Simulation summary

## γ-copper monoiodide [No. 216]
LAK results
E_f: -0.26 eV per atom
measured: formation enthalpy = -67.8 kJ/mol (298.15 K)